reaction Rh(hfac)(CO)2(g) + 2 HCOOH(g) → Rh(s) + CF3CHO(g) + 7 CO(g) + 1/2 H2(g) + 3 HF(g), hfac: hexafluoroacetylacetonate
functional: CCSD(T) with measured sublimation enthalpies
change in enthalpy on reaction, ΔH, at 298 K: 2.50 eV

reaction Mo(CO)6(gas) + 4 Si2Cl6(gas) ⟶ MoSi2(solid) + 6 SiCl4(gas) + 6 CO(gas)
functional: ωB97M(2) with measured sublimation enthalpies and rev-vdW-DF2's formation energy of the solid
remark: the same calculation in ωB97M-V missed its lab check
change in enthalpy on reaction, ΔH, at 298 K: 0.72 eV

the reaction NiCp(NO)(g) + 5 H2O2(g) → Ni(s) + 5 CO2(g) + 15/2 H2(g) + NO(g)
functional: ωB97M-V with measured sublimation enthalpies
remark: this method missed its lab check
change in enthalpy on reaction, ΔH, at 298 K: -14.89 eV

reaction Mo(N(CH3)2)4(g) + 4 N2H4(g) → Mo(s) + 8 HCN(g) + 16 H2(g) + 2 N2(g)
functional: CCSD(T) with measured sublimation enthalpies
change in enthalpy on reaction, ΔH, at 298 K: 5.55 eV

reaction 1/2 [Cu(Me-amd)]2(g) + 7/2 [AlH(CH3)2]2(g) → CuAl2(s) + Al(Me-amd)(CH3)2(g) + 4 Al(CH3)3(g) + 7/2 H2(g), Me-amd: N,N'-dimethylacetamidinate
functional: ωB97M(2) with measured sublimation enthalpies and rev-vdW-DF2's formation energy of the solid
remark: the same calculation in ωB97M-V missed its lab check
change in enthalpy on reaction, ΔH, at 298 K: 0.06 eV

reaction Ir(CH2CHCHCH2)Cp(g) + 31/10 N2H4(g) → Ir(s) + 31/5 HCN(g) + 3 H2(g) + 14/5 CH4(g)
functional: CCSD(T) with measured sublimation enthalpies
change in enthalpy on reaction, ΔH, at 298 K: 0.49 eV

the reaction CoCp(CO)2(g) + 6 H2O2(g) → Co(s) + 7 CO2(g) + 17/2 H2(g)
functional: ωB97M-V with measured sublimation enthalpies
remark: this method missed its lab check
change in enthalpy on reaction, ΔH, at 298 K: -18.84 eV

reaction Cu(acac)2(g) + N2H4(g) → Cu(s) + 4/3 Hacac(g) + 2/3 CH3CCH(g) + 2/3 CH2CO(g) + NHNH(g) + 2/3 H2O(g), Hacac: acetylacetone (enol), acac: acetylacetonate
functional: ωB97M-V with measured sublimation enthalpies
remark: this method missed its lab check
change in enthalpy on reaction, ΔH, at 298 K: 2.29 eV

the reaction TiCpCl3(g) + 7/2 SiH3CH3(g) → TiSi2(s) + 3/2 SiCl2(g) + 17/4 C2H2(g) + 35/4 H2(g)
functional: ωB97M-V with measured sublimation enthalpies and rev-vdW-DF2's formation energy of the solid
remark: this method missed its lab check
change in enthalpy on reaction, ΔH, at 298 K: 13.05 eV